Simulation summary

MgZnS2 (R3m), (11-20) surface, 5.8 Å film / PET-OMAD-S (machine-learned potential) / surface energy: 0.6 J/m2
TiNbSi4(010) surface (#11), 7.1 Å slab / GGA-PBE (remark: doubtful: it includes the strain energy of another functional's geometry) / surface energy: 1.5 J/m2